{"formula": "V5Pd", "sg": "C2/m", "case": "Cu substituting for Pd, 1 in 4", "xc": "DFT (PBEsol)", "DOS near EF (about ±0.4 eV) [states/eV per atom]": 1.065}
{"formula": "Sc4Hf4Bi3As", "sg": "I4mm", "xc": "PET-OMAD-S (machine-learned potential)", "formation energy from the elements [eV per atom]": -0.57}
{"formula": "TiMoCN", "sg": "#186", "xc": "DFT-LDA", "DOS near EF (about ±0.4 eV) [states/eV per atom]": 0.770, "maximum site-projected spin moment [Bohr magnetons]": 0.000}
{"formula": "Sr2CuO2Cl", "sg": "#166", "case": "sulfur on the oxygen site, 1 in every 8 substituted", "xc": "DFT (PBEsol)", "energy of substitution [eV]": 2.42}